First-principles data

ordered Ta0.5Nb0.5Se2 [C2/m, #12] by r2SCAN+rVV10 → calculated layer band gap 0.00 eV
InSbS [C2/m, #12] by HSE06 → calculated layer band gap 2.51 eV
TlSeO2F [P2_1/m, #11] by HSE06 → calculated layer band gap 4.22 eV
Li2Sn(OH)6·2H2O [P2_1/c, #14] by HSE06 → calculated layer band gap 5.98 eV
ZnMn2O8 [P-3, #147] by r2SCAN+rVV10 → calculated layer band gap 1.91 eV, calculated layer least direct gap 1.98 eV
ordered VOBr0.5Cl0.5 [Pmm2, #25] by HSE06 → calculated layer band gap 2.80 eV
KNbH2Cl8 [P-1, #2] by HSE06 → calculated layer band gap 3.55 eV
tin ditelluride [R-3m, #166] by r2SCAN+rVV10 → calculated layer band gap 0.00 eV
arsenic dioxide [Pnma, #62] by r2SCAN+rVV10 → calculated layer band gap 4.45 eV
C5H3ClCuN2O2 [Pc] by r2SCAN+rVV10 → calculated layer band gap 1.61 eV, calculated layer least direct gap 1.63 eV
CaEuBr4 [P2/m, #10] by HSE06 → calculated layer band gap 3.53 eV
Bi2Se3 [Pnma] by HSE06 → calculated layer band gap 1.74 eV